Computed values

Task: estimate the DFT (r2SCAN) result for the (001) GaBaLiP2 surface [I-4m2, tetragonal].
Answer: surface energy 0.65 J m-2

Task: estimate the r2SCAN+rVV10 result for the (100) La2PbS4 surface [I-42d, tetragonal].
Answer: surface energy 0.67 J m-2

Task: estimate the r2SCAN+rVV10 result for the (110) vacancy-ordered double perovskite Cs2TeBr6 surface.
Answer: surface energy 0.19 J m-2

Task: estimate the r2SCAN+U result for the (10-10) Cr2NiO7 surface [P63/m, hexagonal].
Answer: surface energy 0.32 J m-2

Q: What does DFT (r2SCAN) give for the (010) GaTi3Ge3TaO16 surface [Cmmm, orthorhombic]?
A: The surface energy is 1.15 J m-2.

Q: What does r2SCAN+rVV10 give for the (10-11) surface of RhIrSe3 [R3c]?
A: The surface energy is 1.31 J m-2.

Task: estimate the DFT (r2SCAN) result for the (100) AgSc3N surface [Pm-3m, cubic].
Answer: surface energy 1.31 J m-2

Q: What does DFT (r2SCAN) give for the (110) KCs3Ge surface [I-43m, cubic] (remark: perhaps lowered by a distortion)?
A: The surface energy is 0.10 J m-2.